Calculated properties

We ran r2SCAN+rVV10 on the (111) surface of Ba2CdS3 (Pnma) and found that its surface formation energy is 0.7 J m⁻². When an AgK$_2$F$_4$(010) slab (Cmce) is calculated with r2SCAN meta-GGA, the surface formation energy is 0.2 J m⁻². When a SnIn$_2$ZnP$_4$(110) slab (I$\bar{4}$2m) is calculated with r2SCAN+rVV10, the surface formation energy is 0.9 J m⁻². When the (111) surface of Cu4MnSe4 (I-42m) is calculated with r2SCAN meta-GGA, the surface formation energy is 0.5 J m⁻². When the (001) surface of Ba3Nb2O7 (I4/mmm) is calculated with r2SCAN meta-GGA, the surface formation energy is 0.5 J m⁻². We ran r2SCAN meta-GGA on the (001) surface of Ba2Ru2O7 (Ima2) (remark: may be polar) and found that its surface formation energy is 0.6 J m⁻². When a LaBO$_3$(211) slab (Pnma) is calculated with r2SCAN meta-GGA, the surface formation energy is 0.9 J m⁻². We ran r2SCAN+rVV10 on a SnGa$_4$Sb$_2$Se(100) slab (I$\bar{4}$2m) and found that its surface formation energy is 0.7 J m⁻². We ran r2SCAN meta-GGA on a HfMgO$_3$(10$\bar{1}$4) slab (R3c) (remark: may be polar) and found that its surface formation energy is 1.9 J m⁻². We ran r2SCAN meta-GGA on a Rh$_7$Tb$_4$Sb$_6$(211) slab (Im$\bar{3}$m) and found that its surface formation energy is 1.2 J m⁻². We ran r2SCAN meta-GGA on the (0001) surface of geikielite (MgTiO3) (R-3) and found that its surface formation energy is 1.2 J m⁻². We ran r2SCAN meta-GGA on a Nb$_3$B$_2$(101) slab (P4/mbm) and found that its surface formation energy is 3.3 J m⁻². When a SnZnGd(10$\bar{1}$4) slab (P6$_3$/mmc) is calculated with r2SCAN meta-GGA, the surface formation energy is 1.0 J m⁻². We ran r2SCAN meta-GGA on the (101) surface of Ca3AlSb3 (Pnma) and found that its surface formation energy is 0.6 J m⁻². When an Al$_2$MgGeN$_4$(111) slab (I$\bar{4}$2m) is calculated with r2SCAN meta-GGA (remark: may be polar), the surface formation energy is 2.6 J m⁻². When a BaTiP$_2$O$_8$(201) slab (C2/m) is calculated with r2SCAN meta-GGA, the surface formation energy is 0.8 J m⁻². We ran r2SCAN meta-GGA on the (110) surface of BeAl2SiN4 (Pc) (remark: may be polar) and found that its surface formation energy is 2.4 J m⁻². When an InMgSc(21$\bar{3}$0) slab (P$\bar{6}$2m) is calculated with r2SCAN meta-GGA, the surface formation energy is 1.2 J m⁻². When a PtAs$_2$(111) slab (C2/c) is calculated with r2SCAN meta-GGA, the surface formation energy is 1.1 J m⁻². When the (31-2) surface of FeTi4S8 (C2/m) is calculated with r2SCAN meta-GGA, the surface formation energy is 0.5 J m⁻². We ran r2SCAN+rVV10 on a RbGe$_3$As$_3$(001) slab (Pnma) and found that its surface formation energy is 0.4 J m⁻². When the (001) surface of CePd2Al2 (P4/nmm) is calculated with r2SCAN meta-GGA, the surface formation energy is 1.4 J m⁻². We ran r2SCAN meta-GGA on the (321) surface of A15 Mo3Si (Pm-3n) and found that its surface formation energy is 2.9 J m⁻². We ran r2SCAN meta-GGA on a Pa$_3$Ge(221) slab (Pm$\bar{3}$m) and found that its surface formation energy is 1.7 J m⁻².